## C2/m Ni₃Sn₄(001) on an I4̄3d Sc₄C₃(110) substrate
r2SCAN+rVV10 results
remark: this method failed a lab check: work of separation
work of separation W_sep: 2.21 J/m^2

## P3₁21 BeF₂(101̄0) grown on P4₂/mnm MgF₂(100)
r2SCAN+rVV10 with HSE06 band edges results
barrier height for holes going from the film to the substrate: -0.508 eV
barrier height for electrons going from the substrate to the film: 0.927 eV

## ML SnSe in contact with Zr(0001)
r2SCAN+rVV10 with HSE06 band edges results
remark: the sheet didn't stay whole; this method failed a lab check: a barrier's change between two contacts, against spectra
n-SBH: 0.875 eV
p-SBH: 0.670 eV

## P4/nmm TaMoN(001) on Fddd Sc2Se3(001)
r2SCAN+rVV10 results
shortest interatomic distance across the interface: 2.33 Å
interface dipole barrier: -1.68 eV

## P4₂/nmc ZrO₂(101) grown on F4̄3m BeSe(111)B, lattice match 4
r2SCAN+rVV10 with HSE06 band edges results
barrier height for holes going from the film to the substrate: -2.05 eV
barrier height for electrons going from the substrate to the film: 0.308 eV

## Pm-3m BaSnO3(100) on I41/amd ZrSiO4(110)
r2SCAN+rVV10 with HSE06 band edges results
barrier height for holes going from the film to the substrate: 0.688 eV
barrier height for electrons going from the substrate to the film: -3.22 eV

## Fm3̄m TiN(100) on a Pnma SrGd₂O₄(100) substrate
r2SCAN+rVV10 results
remark: this method failed a lab check: work of separation
work of separation W_sep: 0.692 J/m^2

## PtSeS/ZrSeS bilayer
r2SCAN+rVV10 with HSE06 band edges results
barrier height for electrons going from the bottom layer to the top layer: 0.268 eV

## Pm3̄m RbAu(100) grown on Pm3̄m BaSnO₃(100), lattice match 2
r2SCAN+rVV10 with HSE06 band edges results
barrier height for holes going from the film to the substrate: 1.83 eV
barrier height for electrons going from the substrate to the film: -0.569 eV

## Ta/ZnTe(001) Schottky junction
r²SCAN results
interface energy per unit area: 0.848 J/m^2

## Ba₂HfO₄ (I4/mmm, no. 139)
r²SCAN results
r2SCAN electronic dielectric constant: 4.07

## Pm-3m Ni3Ge(100) on Pm-3m CsPbF3(100), fit 2
r2SCAN+rVV10 results
shortest interatomic distance across the interface: 2.16 Å
interface dipole barrier: 1.48 eV

## Pnma PtSi(100) on a P6₃/mmc YCuO₂(112̄0) substrate, lattice match 3
r2SCAN+rVV10 results
remark: this method failed a lab check: work of separation
work of separation W_sep: 2.17 J/m^2

## Im3̄m Na(110) on an Im3̄m W(110) substrate
r2SCAN+rVV10 results
work of separation W_sep: 1.43 J/m^2
shortest interatomic distance across the interface: 3.00 Å
work function difference (film minus the substrate): -2.08 eV

## R-3m NaYS2(0001) on Fm-3m CeO2(111)
r2SCAN+rVV10 results
work of separation W_sep: 0.539 J/m^2
shortest interatomic distance across the interface: 2.61 Å
interface dipole barrier: -1.69 eV

## P3̄m1 CaMg₂Bi₂(0001) grown on R3m InSe(0001)
r2SCAN+rVV10 with HSE06 band edges results
barrier height for holes going from the film to the substrate: 2.07 eV
barrier height for electrons going from the substrate to the film: 1.51 eV

## GaSi₃–amorphous ZrO₂ interface
r²SCAN results
remark: a learned potential made the glass
vacuum WF of the gate electrode with the dielectric removed: 4.59 eV
unrelaxed W_ad: 1.80 J/m^2

## Pm-3m Ca3BiN(110) on Fd-3m Ge(110)
r2SCAN+rVV10 with HSE06 band edges results
barrier height for holes going from the film to the substrate: -0.197 eV
barrier height for electrons going from the substrate to the film: -0.160 eV

## Fm-3m SnTe(100) on Fd-3m Ge(100)
r2SCAN+rVV10 with HSE06 band edges results
barrier height for holes going from the film to the substrate: 0.103 eV
barrier height for electrons going from the substrate to the film: -0.314 eV

## F-43m AlSb(110) on Fm-3m CaF2(110)
r2SCAN+rVV10 with HSE06 band edges results
barrier height for holes going from the film to the substrate: 5.62 eV
barrier height for electrons going from the substrate to the film: -2.31 eV

## Pbam Ca₂SnO₄(010) grown on P6₃mc ZnO(0001)B, lattice match 2
r2SCAN+rVV10 with HSE06 band edges results
barrier height for holes going from the film to the substrate: -0.248 eV
barrier height for electrons going from the substrate to the film: 1.70 eV

## Fm3̄m Xe(110) contacted by C2 Ni₅Ge₃(100)
r2SCAN+rVV10 with HSE06 band edges results
remark: this method failed a lab check: a barrier's change between two metals on one substrate
n-SBH: 3.52 eV
p-SBH: 3.45 eV

## Fm-3m TiN(100) on Fm-3m Ca(100)
r2SCAN+rVV10 results
work of separation W_sep: 0.901 J/m^2
shortest interatomic distance across the interface: 2.51 Å
work function difference (film minus the substrate): -0.0454 eV

## R3̄m KTbS₂(0001) grown on P3̄m1 HfS₂(0001), lattice match 2
r2SCAN+rVV10 with HSE06 band edges results
remark: 4f levels left out
barrier height for holes going from the film to the substrate: 1.26 eV
barrier height for electrons going from the substrate to the film: 2.56 eV